Computed values

With r²SCAN, we obtain for Cd3Zn4Se7 (R3m) (-2% biaxial strain in the (0001) plane) a lowest optical phonon frequency at Γ (imaginary shown as negative) of 20.22 cm^-1.